Crystal	Symmetry	Case	Theory	Remark	Result
SnPb$_2$Hg$_2$Se$_5$	I4/mmm	at 4 GPa	GGA-PBEsol	-	electronic density of states near the Fermi level (within about 0.2 eV) 0.227 states/eV per atom
NiCaO$_3$	Pm$\bar{3}$m	-	HSE12s	doubtful	electronic density of states near the Fermi level (within about 0.2 eV) 0.259 states/eV per atom; largest single-site spin moment (m$_{max}$) 1.165 μ_B
gadolinium(III) hydride (GdH$_3$)	P6$_3$/mmc	(0001) in-plane biaxial strain of +2%	PBEsol+SOC	-	electronic density of states near the Fermi level (within about 0.2 eV) 0.038 states/eV per atom; largest single-site spin moment (m$_{max}$) 6.759 μ_B; maximum absolute m$_{orb}$ over all atomic sites 0.016 μ_B
GaMo$_4$GeC$_2$	P$\bar{6}$m2	-	LDA	-	electronic density of states near the Fermi level (within about 0.2 eV) 0.531 states/eV per atom